CsCaP (P4/nmm), -1% biaxial strain in the (001) plane / r2SCAN / E<sub>strain</sub> 1.030 meV per atom / average in-plane stress (tensile positive) -0.478 GPa
tetragonal ZrO<sub>2</sub>, [100]–[001] shear strain: +4.5% / r2SCAN / E<sub>strain</sub> 1.898 meV per atom / shear stress 1.145 GPa